TlNpVO<sub>6</sub> (#5) by hybrid DFT (HSE06) => sizes of the largest moments within atomic spheres (Np) 0.81 μB
Sc<sub>4</sub>AsSe<sub>4</sub> (#87) by DFT (r2SCAN) => field gradient Vzz (Sc) 1.61 ×10²¹ V/m², field gradient's asymmetry (Sc) 0.49, quadrupole coupling size (Sc) 8.56 MHz, highest NQR line (Sc) 1.79 MHz, field gradient Vzz (As) 8.07 ×10²¹ V/m², field gradient's asymmetry (As) 0.00